Calculated properties

PBEsol on HSE06 geometries run on Si3N4 on the polar faces of Al0.25Ga0.75N, N vacancy (charge +3; 3.3 Å into the Al0.25Ga0.75N from the interface at the N face (000-1) of Al0.25Ga0.75N; nearest its centre are Al at 2.2 Å, Ga at 2.3 Å and Ga at 2.3 Å) in a stack (remark: atoms' shifts narrowly missed their lab check; one small model of the interface) finished: defect-induced Al 2p core-level binding-energy shift without final-state effects, for an individual atom 2.2 Å from the defect centre = 1.11 eV, defect-induced Ga 2p BE shift without final-state effects (mean of 2 atoms 2.3 Å from the defect center) = 1.59 eV, defect-induced Ga 2p core-level binding-energy shift without final-state effects, for an individual atom 2.4 Å from the defect centre = 1.82 eV, defect-induced N 1s core-level binding-energy shift without final-state effects, for an individual atom 2.5 Å from the defect centre = 1.81 eV, defect-induced N 1s core-level binding-energy shift without final-state effects, for an individual atom 2.8 Å from the defect centre = -0.55 eV, initial-state contribution to the defect-induced N 1s binding-energy shift ΔE_B of an individual atom 3.1 Å from the defect center (algebraically lower of 2 distinct shifts at that distance) = 1.06 eV
PBEsol on r2SCAN geometries run on TaN(001)/amorphous Al2O3/TaN(001) with an excess of 4.8 O atoms nm⁻², interstitial F (2.0 Å into the amorphous Al2O3 from the electrode's outer plane; nearest its centre are F at 0.0 Å, Al at 1.7 Å and Ta at 2.2 Å) in a stack (remark: atoms' shifts narrowly missed their lab check; one small model of the interface; the stack has a lower, rebuilt form) finished: defect-induced Al 2p core-level binding-energy shift without final-state effects, for an individual atom 3.4 Å from the defect centre = -0.07 eV, defect-induced Ta 4f core-level binding-energy shift without final-state effects, for an individual atom 3.4 Å from the defect centre = 0.11 eV, defect-induced N 1s core-level binding-energy shift without final-state effects, for an individual atom 3.5 Å from the defect centre = -0.17 eV